Relaxed structures from a DFT study of the reaction Al(CH3)3(g) → Al(CH3)2* + CH3* (dissociative adsorption; the two halves go to neighbouring atoms of two dimers in one row) at whichever two nearby dimer atoms give the lowest path (bare Si and bare Si) on clean Si(001)-2×1

They can include metastable forms, forms that only their symmetry keeps from distorting, and reference structures, such as a clean host or a free molecule. Many lattices were held, and may come from another functional. Learned potentials proposed many of the starting structures, and made any amorphous part.

A slab (1 Al, 3 C, 43 H and 112 Si atoms), relaxed in r2SCAN+rVV10 with the first 64 atoms held:
159
Lattice="15.3748 0 0 0 15.3748 0 0 0 27.5" pbc="T T F"
H 1.922 0.789 6
H 5.766 0.789 6
H 9.609 0.789 6
H 13.453 0.789 6
H 1.922 3.055 6
H 5.766 3.055 6
H 9.609 3.055 6
H 13.453 3.055 6
H 1.922 4.633 6
H 5.766 4.633 6
H 9.609 4.633 6
H 13.453 4.633 6
H 1.922 6.899 6
H 5.766 6.899 6
H 9.609 6.899 6
H 13.453 6.899 6
H 1.922 8.476 6
H 5.766 8.476 6
H 9.609 8.476 6
H 13.453 8.476 6
H 1.922 10.742 6
H 5.766 10.742 6
H 9.609 10.742 6
H 13.453 10.742 6
H 1.922 12.32 6
H 5.766 12.32 6
H 9.609 12.32 6
H 13.453 12.32 6
H 1.922 14.586 6
H 5.766 14.586 6
H 9.609 14.586 6
H 13.453 14.586 6
Si 1.922 1.922 6.968
Si 5.766 1.922 6.968
Si 9.609 1.922 6.968
Si 13.453 1.922 6.968
Si 1.922 5.766 6.968
Si 5.766 5.766 6.968
Si 9.609 5.766 6.968
Si 13.453 5.766 6.968
Si 1.922 9.609 6.968
Si 5.766 9.609 6.968
Si 9.609 9.609 6.968
Si 13.453 9.609 6.968
Si 1.922 13.453 6.968
Si 5.766 13.453 6.968
Si 9.609 13.453 6.968
Si 13.453 13.453 6.968
Si 0 1.922 8.327
Si 3.844 1.922 8.327
Si 7.687 1.922 8.327
Si 11.531 1.922 8.327
Si 0 5.766 8.327
Si 3.844 5.766 8.327
Si 7.687 5.766 8.327
Si 11.531 5.766 8.327
Si 0 9.609 8.327
Si 3.844 9.609 8.327
Si 7.687 9.609 8.327
Si 11.531 9.609 8.327
Si 0 13.453 8.327
Si 3.844 13.453 8.327
Si 7.687 13.453 8.327
Si 11.531 13.453 8.327
Si 3.865 0 9.686
Si 7.631 -0.001 9.686
Si 11.544 0 9.686
Si 15.315 0.002 9.679
Si 3.905 3.843 9.679
Si 7.675 3.842 9.686
Si 11.587 3.845 9.688
Si 15.352 3.844 9.687
Si 3.862 7.687 9.682
Si 7.636 7.689 9.681
Si 11.555 7.686 9.68
Si 15.312 7.686 9.677
Si 3.905 11.532 9.676
Si 7.665 11.531 9.678
Si 11.586 11.53 9.68
Si 15.354 11.532 9.683
Si 1.893 0.002 10.937
Si 1.951 3.846 10.936
Si 1.891 7.687 10.933
Si 9.594 7.694 10.938
Si 1.95 11.534 10.931
Si 9.629 11.522 10.934
Si 9.635 3.847 10.958
Si 9.583 15.365 10.956
Si 13.427 0.007 11.133
Si 5.793 3.837 11.132
Si 13.475 3.849 11.148
Si 5.744 7.689 11.128
Si 13.431 7.681 11.135
Si 5.787 11.536 11.131
Si 13.475 11.527 11.135
Si 5.743 15.371 11.143
Si 1.924 1.925 12.262
Si 9.609 1.917 12.281
Si 1.919 5.767 12.262
Si 9.637 5.778 12.263
Si 1.919 9.612 12.252
Si 9.616 9.611 12.252
Si 9.576 13.433 12.262
Si 1.923 13.454 12.261
Si 5.766 1.921 12.548
Si 5.757 5.763 12.527
Si 5.767 9.61 12.527
Si 13.454 9.605 12.539
Si 13.464 13.458 12.53
Si 13.45 1.923 12.552
Si 13.441 5.769 12.56
Si 5.777 13.451 12.551
Si 7.811 9.603 13.739
Si 0.109 1.819 13.797
Si 7.788 1.807 13.814
Si 3.738 2.03 13.798
Si 11.427 2.032 13.82
Si 3.737 5.662 13.789
Si 11.401 5.726 13.803
Si 7.79 5.826 13.756
Si 0.104 5.877 13.798
Si 0.109 9.496 13.792
Si 11.414 9.609 13.765
Si 3.737 9.714 13.771
Si 3.744 13.346 13.79
Si 11.425 13.414 13.755
Si 7.809 13.486 13.802
Si 0.11 13.559 13.797
Si 10.496 0.026 14.539
Si 8.7 3.825 14.533
Si 0.989 3.85 14.531
Si 2.862 7.691 14.534
Si 0.989 11.525 14.527
Si 2.857 15.373 14.528
Si 8.408 7.712 15.042
Si 10.815 7.684 14.985
Si 8.35 11.522 15
Si 10.761 11.519 14.986
Si 10.913 3.875 15.221
Si 3.22 11.523 15.239
Si 8.282 15.343 15.232
Si 0.633 0.002 15.251
Si 3.218 3.849 15.252
Si 0.632 7.689 15.262
H 11.358 7.705 16.376
H 11.311 11.538 16.375
H 5.028 8.756 16.472
H 6.565 11.317 16.728
H 4.934 7.019 16.771
C 7.653 11.444 16.757
Al 7.297 7.854 17.221
C 5.347 7.961 17.158
H 8.095 10.612 17.318
H 7.873 12.361 17.311
H 4.883 8.151 18.13
H 9.261 8.434 18.77
C 8.358 7.82 18.853
H 8.709 6.795 19.036
H 7.805 8.14 19.74

A slab (1 Al, 3 C, 41 H and 112 Si atoms), relaxed in r2SCAN+rVV10 with the first 64 atoms held:
157
Lattice="15.3748 0 0 0 15.3748 0 0 0 27.5" pbc="T T F"
H 1.922 0.789 6
H 5.766 0.789 6
H 9.609 0.789 6
H 13.453 0.789 6
H 1.922 3.055 6
H 5.766 3.055 6
H 9.609 3.055 6
H 13.453 3.055 6
H 1.922 4.633 6
H 5.766 4.633 6
H 9.609 4.633 6
H 13.453 4.633 6
H 1.922 6.899 6
H 5.766 6.899 6
H 9.609 6.899 6
H 13.453 6.899 6
H 1.922 8.476 6
H 5.766 8.476 6
H 9.609 8.476 6
H 13.453 8.476 6
H 1.922 10.742 6
H 5.766 10.742 6
H 9.609 10.742 6
H 13.453 10.742 6
H 1.922 12.32 6
H 5.766 12.32 6
H 9.609 12.32 6
H 13.453 12.32 6
H 1.922 14.586 6
H 5.766 14.586 6
H 9.609 14.586 6
H 13.453 14.586 6
Si 1.922 1.922 6.968
Si 5.766 1.922 6.968
Si 9.609 1.922 6.968
Si 13.453 1.922 6.968
Si 1.922 5.766 6.968
Si 5.766 5.766 6.968
Si 9.609 5.766 6.968
Si 13.453 5.766 6.968
Si 1.922 9.609 6.968
Si 5.766 9.609 6.968
Si 9.609 9.609 6.968
Si 13.453 9.609 6.968
Si 1.922 13.453 6.968
Si 5.766 13.453 6.968
Si 9.609 13.453 6.968
Si 13.453 13.453 6.968
Si 0 1.922 8.327
Si 3.844 1.922 8.327
Si 7.687 1.922 8.327
Si 11.531 1.922 8.327
Si 0 5.766 8.327
Si 3.844 5.766 8.327
Si 7.687 5.766 8.327
Si 11.531 5.766 8.327
Si 0 9.609 8.327
Si 3.844 9.609 8.327
Si 7.687 9.609 8.327
Si 11.531 9.609 8.327
Si 0 13.453 8.327
Si 3.844 13.453 8.327
Si 7.687 13.453 8.327
Si 11.531 13.453 8.327
Si 3.864 0 9.685
Si 11.542 0 9.686
Si 15.315 0.002 9.677
Si 3.904 3.842 9.677
Si 7.672 3.842 9.683
Si 11.586 3.845 9.688
Si 15.353 3.843 9.686
Si 3.864 7.686 9.682
Si 7.641 7.689 9.686
Si 11.555 7.687 9.682
Si 15.315 7.686 9.677
Si 3.907 11.533 9.676
Si 7.67 11.532 9.682
Si 11.585 11.53 9.683
Si 15.357 11.532 9.682
Si 7.628 15.373 9.684
Si 1.893 0.002 10.936
Si 1.951 3.844 10.936
Si 1.894 7.686 10.933
Si 1.952 11.534 10.931
Si 9.633 11.529 10.947
Si 9.63 3.85 10.954
Si 9.6 7.7 10.951
Si 9.579 15.366 10.953
Si 13.429 0.007 11.128
Si 5.79 3.835 11.128
Si 13.477 3.846 11.145
Si 5.745 7.688 11.129
Si 13.435 7.68 11.134
Si 5.789 11.537 11.131
Si 13.478 11.528 11.133
Si 5.741 15.37 11.141
Si 1.923 1.923 12.262
Si 9.603 1.921 12.271
Si 1.921 5.766 12.26
Si 9.637 5.778 12.266
Si 1.925 9.612 12.252
Si 9.618 9.618 12.275
Si 9.575 13.441 12.273
Si 1.927 13.453 12.26
Si 5.767 1.919 12.545
Si 13.452 1.919 12.548
Si 5.756 5.758 12.523
Si 5.768 9.61 12.527
Si 13.474 9.604 12.533
Si 13.474 13.458 12.525
Si 13.45 5.766 12.555
Si 5.779 13.452 12.55
Si 7.803 9.605 13.749
Si 0.108 1.816 13.798
Si 7.787 1.803 13.809
Si 3.74 2.029 13.796
Si 11.422 2.02 13.802
Si 3.739 5.659 13.787
Si 11.416 5.7 13.796
Si 7.787 5.819 13.754
Si 0.109 5.875 13.798
Si 0.119 9.495 13.794
Si 11.451 9.608 13.772
Si 3.742 9.715 13.773
Si 3.746 13.347 13.789
Si 11.445 13.417 13.757
Si 7.804 13.49 13.808
Si 0.115 13.559 13.796
Si 10.499 0.016 14.536
Si 0.99 3.846 14.531
Si 8.7 3.818 14.527
Si 2.871 7.69 14.533
Si 0.994 11.527 14.527
Si 2.859 15.373 14.527
Si 10.797 7.67 14.901
Si 10.75 11.522 14.927
Si 8.409 7.706 15.036
Si 8.347 11.527 15.001
Si 3.218 3.848 15.249
Si 10.914 3.854 15.214
Si 3.224 11.525 15.239
Si 8.282 15.345 15.235
Si 0.635 0 15.251
Si 0.643 7.686 15.261
H 5.025 8.725 16.509
H 4.978 6.977 16.743
H 6.605 11.321 16.771
C 7.693 11.453 16.771
C 5.365 7.914 17.167
Al 7.318 7.861 17.224
H 8.156 10.628 17.324
H 7.922 12.376 17.312
H 4.896 8.058 18.144
H 9.279 8.536 18.741
C 8.387 7.91 18.85
H 8.753 6.9 19.075
H 7.827 8.257 19.724

A slab (1 Al, 3 C, 41 H and 112 Si atoms), relaxed in r2SCAN+rVV10 with the first 64 atoms held:
157
Lattice="15.3748 0 0 0 15.3748 0 0 0 27.5" pbc="T T F"
H 1.922 0.789 6
H 5.766 0.789 6
H 9.609 0.789 6
H 13.453 0.789 6
H 1.922 3.055 6
H 5.766 3.055 6
H 9.609 3.055 6
H 13.453 3.055 6
H 1.922 4.633 6
H 5.766 4.633 6
H 9.609 4.633 6
H 13.453 4.633 6
H 1.922 6.899 6
H 5.766 6.899 6
H 9.609 6.899 6
H 13.453 6.899 6
H 1.922 8.476 6
H 5.766 8.476 6
H 9.609 8.476 6
H 13.453 8.476 6
H 1.922 10.742 6
H 5.766 10.742 6
H 9.609 10.742 6
H 13.453 10.742 6
H 1.922 12.32 6
H 5.766 12.32 6
H 9.609 12.32 6
H 13.453 12.32 6
H 1.922 14.586 6
H 5.766 14.586 6
H 9.609 14.586 6
H 13.453 14.586 6
Si 1.922 1.922 6.968
Si 5.766 1.922 6.968
Si 9.609 1.922 6.968
Si 13.453 1.922 6.968
Si 1.922 5.766 6.968
Si 5.766 5.766 6.968
Si 9.609 5.766 6.968
Si 13.453 5.766 6.968
Si 1.922 9.609 6.968
Si 5.766 9.609 6.968
Si 9.609 9.609 6.968
Si 13.453 9.609 6.968
Si 1.922 13.453 6.968
Si 5.766 13.453 6.968
Si 9.609 13.453 6.968
Si 13.453 13.453 6.968
Si 0 1.922 8.327
Si 3.844 1.922 8.327
Si 7.687 1.922 8.327
Si 11.531 1.922 8.327
Si 0 5.766 8.327
Si 3.844 5.766 8.327
Si 7.687 5.766 8.327
Si 11.531 5.766 8.327
Si 0 9.609 8.327
Si 3.844 9.609 8.327
Si 7.687 9.609 8.327
Si 11.531 9.609 8.327
Si 0 13.453 8.327
Si 3.844 13.453 8.327
Si 7.687 13.453 8.327
Si 11.531 13.453 8.327
Si 3.862 0 9.681
Si 7.627 0 9.675
Si 11.547 0 9.686
Si 15.309 0 9.676
Si 3.897 3.843 9.682
Si 7.669 3.843 9.684
Si 11.582 3.843 9.683
Si 15.357 3.843 9.684
Si 3.867 7.687 9.683
Si 7.635 7.687 9.681
Si 11.56 7.687 9.679
Si 15.323 7.688 9.684
Si 3.897 11.532 9.682
Si 7.669 11.532 9.684
Si 11.582 11.532 9.683
Si 15.357 11.532 9.683
Si 1.89 0 10.926
Si 9.576 0 10.937
Si 1.905 7.687 10.945
Si 9.596 7.687 10.932
Si 1.945 3.848 10.951
Si 9.63 3.848 10.955
Si 1.945 11.525 10.951
Si 9.63 11.527 10.955
Si 5.744 0 11.13
Si 13.428 0 11.138
Si 5.787 3.84 11.13
Si 13.475 3.835 11.128
Si 5.747 7.687 11.134
Si 13.438 7.687 11.136
Si 5.787 11.535 11.129
Si 13.475 11.54 11.127
Si 1.917 1.915 12.258
Si 9.608 1.918 12.268
Si 1.948 5.773 12.273
Si 9.641 5.78 12.265
Si 1.948 9.601 12.273
Si 9.641 9.595 12.265
Si 1.918 13.458 12.256
Si 9.608 13.457 12.268
Si 5.775 1.918 12.537
Si 13.46 1.919 12.546
Si 5.753 5.759 12.532
Si 13.444 5.752 12.526
Si 5.753 9.616 12.531
Si 13.444 9.623 12.527
Si 5.776 13.457 12.536
Si 13.46 13.455 12.546
Si 0.112 1.801 13.804
Si 7.793 1.803 13.808
Si 3.746 2.014 13.777
Si 11.431 2.016 13.794
Si 3.737 5.699 13.802
Si 11.431 5.697 13.787
Si 0.1 5.804 13.76
Si 7.791 5.814 13.754
Si 0.1 9.567 13.76
Si 7.791 9.56 13.753
Si 3.738 9.681 13.801
Si 11.431 9.678 13.787
Si 3.746 13.365 13.774
Si 11.431 13.361 13.794
Si 0.112 13.571 13.802
Si 7.793 13.571 13.808
Si 2.852 0.002 14.527
Si 10.535 0.001 14.534
Si 1.026 3.812 14.529
Si 8.716 3.814 14.514
Si 1.026 11.559 14.528
Si 8.715 11.559 14.513
Si 3.087 7.69 14.86
Si 10.848 7.688 14.869
Si 8.468 7.687 15.03
Si 0.614 7.686 15.075
Si 3.249 3.837 15.207
Si 10.928 3.852 15.212
Si 3.248 11.542 15.203
Si 10.927 11.524 15.211
Si 8.312 -0.001 15.272
Si 0.631 15.373 15.273
H 6.702 7.682 16.781
C 7.796 7.686 16.787
H 8.145 6.802 17.326
Al 1.664 7.717 17.267
H 8.137 8.575 17.324
H 1.555 5.143 17.616
H 1.329 10.265 17.639
C 1.857 9.452 18.145
C 1.873 6.012 18.197
H 2.904 9.76 18.234
H 2.912 5.837 18.496
H 1.273 6.037 19.114
H 1.453 9.377 19.162

A slab (1 Al, 3 C, 41 H and 112 Si atoms), relaxed in r2SCAN+rVV10 with the first 64 atoms held:
157
Lattice="15.3748 0 0 0 15.3748 0 0 0 27.5" pbc="T T F"
H 1.922 0.789 6
H 5.766 0.789 6
H 9.609 0.789 6
H 13.453 0.789 6
H 1.922 3.055 6
H 5.766 3.055 6
H 9.609 3.055 6
H 13.453 3.055 6
H 1.922 4.633 6
H 5.766 4.633 6
H 9.609 4.633 6
H 13.453 4.633 6
H 1.922 6.899 6
H 5.766 6.899 6
H 9.609 6.899 6
H 13.453 6.899 6
H 1.922 8.476 6
H 5.766 8.476 6
H 9.609 8.476 6
H 13.453 8.476 6
H 1.922 10.742 6
H 5.766 10.742 6
H 9.609 10.742 6
H 13.453 10.742 6
H 1.922 12.32 6
H 5.766 12.32 6
H 9.609 12.32 6
H 13.453 12.32 6
H 1.922 14.586 6
H 5.766 14.586 6
H 9.609 14.586 6
H 13.453 14.586 6
Si 1.922 1.922 6.968
Si 5.766 1.922 6.968
Si 9.609 1.922 6.968
Si 13.453 1.922 6.968
Si 1.922 5.766 6.968
Si 5.766 5.766 6.968
Si 9.609 5.766 6.968
Si 13.453 5.766 6.968
Si 1.922 9.609 6.968
Si 5.766 9.609 6.968
Si 9.609 9.609 6.968
Si 13.453 9.609 6.968
Si 1.922 13.453 6.968
Si 5.766 13.453 6.968
Si 9.609 13.453 6.968
Si 13.453 13.453 6.968
Si 0 1.922 8.327
Si 3.844 1.922 8.327
Si 7.687 1.922 8.327
Si 11.531 1.922 8.327
Si 0 5.766 8.327
Si 3.844 5.766 8.327
Si 7.687 5.766 8.327
Si 11.531 5.766 8.327
Si 0 9.609 8.327
Si 3.844 9.609 8.327
Si 7.687 9.609 8.327
Si 11.531 9.609 8.327
Si 0 13.453 8.327
Si 3.844 13.453 8.327
Si 7.687 13.453 8.327
Si 11.531 13.453 8.327
Si 3.88 0 9.693
Si 7.653 0 9.691
Si 11.571 0 9.673
Si 15.327 0 9.675
Si 3.895 3.845 9.678
Si 7.647 3.844 9.678
Si 11.562 3.842 9.691
Si 15.344 3.842 9.691
Si 3.882 7.687 9.692
Si 7.639 7.688 9.683
Si 11.568 7.687 9.666
Si 15.328 7.687 9.669
Si 3.896 11.53 9.678
Si 7.648 11.53 9.678
Si 11.562 11.532 9.691
Si 15.344 11.532 9.691
Si 1.903 -0.001 10.937
Si 9.625 -0.001 10.941
Si 1.944 3.841 10.941
Si 9.594 3.846 10.948
Si 1.903 7.687 10.93
Si 9.613 7.688 10.916
Si 1.944 11.533 10.941
Si 9.595 11.525 10.95
Si 13.447 0.001 11.127
Si 13.454 3.833 11.142
Si 5.773 3.852 11.137
Si 13.447 7.687 11.113
Si 5.773 11.523 11.137
Si 13.454 11.542 11.142
Si 5.767 0 11.155
Si 5.763 7.687 11.159
Si 9.573 5.778 12.241
Si 9.575 9.594 12.246
Si 1.919 1.92 12.266
Si 9.61 1.919 12.269
Si 1.918 5.769 12.259
Si 1.918 9.605 12.258
Si 1.919 13.454 12.267
Si 9.61 13.453 12.269
Si 5.771 1.935 12.548
Si 13.453 5.769 12.52
Si 13.454 9.606 12.52
Si 5.771 13.44 12.548
Si 13.444 1.909 12.552
Si 5.786 5.763 12.566
Si 5.786 9.612 12.566
Si 13.444 13.467 12.551
Si 11.411 5.829 13.727
Si 11.415 9.544 13.732
Si 0.101 1.809 13.798
Si 11.419 1.805 13.812
Si 3.74 2.032 13.796
Si 7.795 2.029 13.806
Si 3.735 5.666 13.797
Si 7.832 5.734 13.806
Si 0.095 5.871 13.784
Si 0.095 9.503 13.784
Si 7.831 9.638 13.809
Si 3.735 9.709 13.796
Si 3.74 13.345 13.795
Si 7.796 13.345 13.805
Si 0.099 13.566 13.799
Si 11.419 13.572 13.811
Si 2.862 0.001 14.532
Si 8.675 0 14.541
Si 0.975 3.843 14.527
Si 10.519 3.83 14.527
Si 0.973 11.532 14.526
Si 10.522 11.546 14.527
Si 2.841 7.688 14.551
Si 8.386 7.684 15.038
Si 10.821 7.686 15.062
Si 3.199 3.848 15.244
Si 8.308 3.868 15.219
Si 3.197 11.529 15.242
Si 8.311 11.506 15.218
Si 0.637 0 15.258
Si 10.897 0.001 15.275
Si 0.589 7.687 15.253
H 13.293 5.239 16.75
H 6.59 7.66 16.751
C 7.684 7.677 16.785
H 13.332 10.053 16.83
Al 12.446 7.653 16.923
H 8.019 6.793 17.334
H 7.992 8.572 17.332
C 12.965 5.89 17.57
C 12.985 9.387 17.629
H 12.108 5.388 18.038
H 12.128 9.889 18.096
H 13.775 5.932 18.305
H 13.784 9.314 18.373

A slab (1 Al, 3 C, 41 H and 112 Si atoms), relaxed in r2SCAN+rVV10 with the first 64 atoms held:
157
Lattice="15.3748 0 0 0 15.3748 0 0 0 27.5" pbc="T T F"
H 1.922 0.789 6
H 5.766 0.789 6
H 9.609 0.789 6
H 13.453 0.789 6
H 1.922 3.055 6
H 5.766 3.055 6
H 9.609 3.055 6
H 13.453 3.055 6
H 1.922 4.633 6
H 5.766 4.633 6
H 9.609 4.633 6
H 13.453 4.633 6
H 1.922 6.899 6
H 5.766 6.899 6
H 9.609 6.899 6
H 13.453 6.899 6
H 1.922 8.476 6
H 5.766 8.476 6
H 9.609 8.476 6
H 13.453 8.476 6
H 1.922 10.742 6
H 5.766 10.742 6
H 9.609 10.742 6
H 13.453 10.742 6
H 1.922 12.32 6
H 5.766 12.32 6
H 9.609 12.32 6
H 13.453 12.32 6
H 1.922 14.586 6
H 5.766 14.586 6
H 9.609 14.586 6
H 13.453 14.586 6
Si 1.922 1.922 6.968
Si 5.766 1.922 6.968
Si 9.609 1.922 6.968
Si 13.453 1.922 6.968
Si 1.922 5.766 6.968
Si 5.766 5.766 6.968
Si 9.609 5.766 6.968
Si 13.453 5.766 6.968
Si 1.922 9.609 6.968
Si 5.766 9.609 6.968
Si 9.609 9.609 6.968
Si 13.453 9.609 6.968
Si 1.922 13.453 6.968
Si 5.766 13.453 6.968
Si 9.609 13.453 6.968
Si 13.453 13.453 6.968
Si 0 1.922 8.327
Si 3.844 1.922 8.327
Si 7.687 1.922 8.327
Si 11.531 1.922 8.327
Si 0 5.766 8.327
Si 3.844 5.766 8.327
Si 7.687 5.766 8.327
Si 11.531 5.766 8.327
Si 0 9.609 8.327
Si 3.844 9.609 8.327
Si 7.687 9.609 8.327
Si 11.531 9.609 8.327
Si 0 13.453 8.327
Si 3.844 13.453 8.327
Si 7.687 13.453 8.327
Si 11.531 13.453 8.327
Si 3.871 0.004 9.679
Si 7.631 0.002 9.676
Si 11.566 0.005 9.662
Si 15.333 0.002 9.666
Si 3.902 3.842 9.679
Si 7.66 3.839 9.689
Si 11.557 3.84 9.703
Si 15.349 3.845 9.69
Si 3.88 7.687 9.692
Si 7.658 7.696 9.709
Si 11.553 7.695 9.689
Si 15.324 7.686 9.675
Si 3.895 11.528 9.669
Si 7.657 11.53 9.673
Si 11.58 11.522 9.682
Si 15.355 11.527 9.684
Si 1.904 -0.001 10.932
Si 9.606 0.032 10.906
Si 1.948 3.844 10.939
Si 1.901 7.681 10.932
Si 1.948 11.525 10.936
Si 9.619 11.504 10.934
Si 9.602 3.852 10.993
Si 9.62 7.719 10.997
Si 5.744 0.012 11.138
Si 13.447 0.005 11.102
Si 5.779 3.844 11.142
Si 13.459 3.856 11.143
Si 13.441 7.682 11.125
Si 5.771 11.519 11.118
Si 13.47 11.51 11.133
Si 5.76 7.686 11.16
Si 9.594 13.467 12.16
Si 1.922 1.918 12.259
Si 9.533 1.897 12.308
Si 1.921 5.765 12.267
Si 9.584 5.785 12.306
Si 1.915 9.601 12.258
Si 1.928 13.451 12.253
Si 9.567 9.655 12.359
Si 13.485 1.914 12.518
Si 13.453 9.591 12.548
Si 5.748 13.446 12.501
Si 13.509 13.457 12.489
Si 5.765 1.926 12.562
Si 5.78 5.756 12.561
Si 13.443 5.775 12.555
Si 5.766 9.62 12.557
Si 7.813 13.448 13.641
Si 11.468 13.422 13.677
Si 0.116 1.805 13.798
Si 11.465 1.929 13.776
Si 3.731 2.027 13.798
Si 3.742 5.652 13.797
Si 7.801 5.756 13.818
Si 0.102 5.877 13.797
Si 11.418 5.882 13.812
Si 0.104 9.482 13.797
Si 11.454 9.462 13.85
Si 3.73 9.708 13.787
Si 3.74 13.34 13.786
Si 0.122 13.562 13.791
Si 7.763 1.926 13.868
Si 7.756 9.635 13.863
Si 0.982 3.846 14.527
Si 10.461 3.892 14.534
Si 2.854 7.679 14.529
Si 0.979 11.518 14.513
Si 10.548 11.469 14.525
Si 10.482 15.345 14.502
Si 2.858 15.368 14.531
Si 8.37 7.689 15.063
Si 8.271 11.622 15.084
Si 8.232 15.293 15.087
Si 8.256 3.849 15.17
Si 10.803 7.672 15.219
Si 3.196 11.525 15.234
Si 3.201 3.842 15.252
Si 0.63 7.68 15.264
Si 0.629 15.367 15.264
H 5.282 13.667 16.339
H 6.505 7.685 16.707
C 7.597 7.671 16.782
Al 7.797 13.443 16.903
H 7.892 6.77 17.326
C 5.871 13.564 17.256
H 7.914 8.544 17.358
H 5.486 12.688 17.789
H 10.198 13.433 17.858
H 5.67 14.448 17.874
C 9.189 13.437 18.282
H 9.101 12.552 18.923
H 9.106 14.321 18.925

A slab (1 Al, 3 C, 41 H and 112 Si atoms), relaxed in r2SCAN+rVV10 with the first 64 atoms held:
157
Lattice="15.3748 0 0 0 15.3748 0 0 0 27.5" pbc="T T F"
H 1.922 0.789 6
H 5.766 0.789 6
H 9.609 0.789 6
H 13.453 0.789 6
H 1.922 3.055 6
H 5.766 3.055 6
H 9.609 3.055 6
H 13.453 3.055 6
H 1.922 4.633 6
H 5.766 4.633 6
H 9.609 4.633 6
H 13.453 4.633 6
H 1.922 6.899 6
H 5.766 6.899 6
H 9.609 6.899 6
H 13.453 6.899 6
H 1.922 8.476 6
H 5.766 8.476 6
H 9.609 8.476 6
H 13.453 8.476 6
H 1.922 10.742 6
H 5.766 10.742 6
H 9.609 10.742 6
H 13.453 10.742 6
H 1.922 12.32 6
H 5.766 12.32 6
H 9.609 12.32 6
H 13.453 12.32 6
H 1.922 14.586 6
H 5.766 14.586 6
H 9.609 14.586 6
H 13.453 14.586 6
Si 1.922 1.922 6.968
Si 5.766 1.922 6.968
Si 9.609 1.922 6.968
Si 13.453 1.922 6.968
Si 1.922 5.766 6.968
Si 5.766 5.766 6.968
Si 9.609 5.766 6.968
Si 13.453 5.766 6.968
Si 1.922 9.609 6.968
Si 5.766 9.609 6.968
Si 9.609 9.609 6.968
Si 13.453 9.609 6.968
Si 1.922 13.453 6.968
Si 5.766 13.453 6.968
Si 9.609 13.453 6.968
Si 13.453 13.453 6.968
Si 0 1.922 8.327
Si 3.844 1.922 8.327
Si 7.687 1.922 8.327
Si 11.531 1.922 8.327
Si 0 5.766 8.327
Si 3.844 5.766 8.327
Si 7.687 5.766 8.327
Si 11.531 5.766 8.327
Si 0 9.609 8.327
Si 3.844 9.609 8.327
Si 7.687 9.609 8.327
Si 11.531 9.609 8.327
Si 0 13.453 8.327
Si 3.844 13.453 8.327
Si 7.687 13.453 8.327
Si 11.531 13.453 8.327
Si 3.861 0 9.682
Si 7.626 0 9.675
Si 11.547 0 9.686
Si 15.309 0 9.676
Si 3.897 3.843 9.682
Si 7.669 3.843 9.684
Si 11.582 3.843 9.684
Si 15.357 3.843 9.684
Si 3.867 7.687 9.682
Si 7.634 7.687 9.681
Si 11.56 7.687 9.679
Si 15.323 7.688 9.683
Si 3.897 11.532 9.682
Si 7.67 11.532 9.684
Si 11.582 11.532 9.684
Si 15.357 11.532 9.684
Si 1.889 0 10.928
Si 9.575 0 10.936
Si 1.905 7.687 10.943
Si 9.596 7.687 10.932
Si 1.945 3.848 10.951
Si 9.63 3.848 10.955
Si 1.945 11.526 10.95
Si 9.63 11.527 10.955
Si 5.743 0 11.13
Si 13.428 0 11.139
Si 5.788 3.84 11.129
Si 13.475 3.834 11.129
Si 5.747 7.687 11.134
Si 13.438 7.687 11.137
Si 5.788 11.535 11.128
Si 13.475 11.54 11.129
Si 1.918 1.917 12.259
Si 9.607 1.917 12.268
Si 1.948 5.773 12.272
Si 9.641 5.78 12.265
Si 1.949 9.601 12.271
Si 9.641 9.594 12.265
Si 1.918 13.458 12.257
Si 9.607 13.458 12.268
Si 5.775 1.918 12.537
Si 13.46 1.919 12.548
Si 5.752 5.759 12.531
Si 13.445 5.752 12.527
Si 5.752 9.616 12.531
Si 13.445 9.622 12.528
Si 5.775 13.456 12.536
Si 13.46 13.456 12.547
Si 0.112 1.802 13.805
Si 7.793 1.802 13.807
Si 3.746 2.016 13.778
Si 11.43 2.014 13.795
Si 3.736 5.694 13.801
Si 11.431 5.698 13.787
Si 0.101 5.804 13.761
Si 7.791 5.813 13.753
Si 0.102 9.569 13.76
Si 7.79 9.56 13.753
Si 3.736 9.683 13.8
Si 11.431 9.678 13.787
Si 3.746 13.362 13.775
Si 11.43 13.362 13.795
Si 0.113 13.571 13.804
Si 7.792 13.572 13.807
Si 2.858 0.001 14.527
Si 10.531 0 14.536
Si 1.029 3.812 14.53
Si 8.714 3.814 14.514
Si 1.03 11.561 14.527
Si 8.713 11.56 14.513
Si 3.086 7.689 14.852
Si 10.844 7.688 14.867
Si 8.464 7.687 15.03
Si 0.617 7.687 15.076
Si 3.251 3.837 15.213
Si 10.925 3.851 15.21
Si 3.251 11.541 15.21
Si 10.925 11.525 15.209
Si 8.306 -0.001 15.275
Si 0.636 15.373 15.271
H 6.694 7.685 16.776
C 7.788 7.687 16.785
H 8.133 6.801 17.325
Al 1.671 7.7 17.27
H 8.13 8.574 17.324
H 1.434 10.264 17.615
H 1.44 5.142 17.659
C 1.881 5.989 18.19
C 1.872 9.426 18.162
H 2.921 9.677 18.348
H 2.933 5.743 18.368
H 1.374 9.371 19.138
H 1.394 6.058 19.17
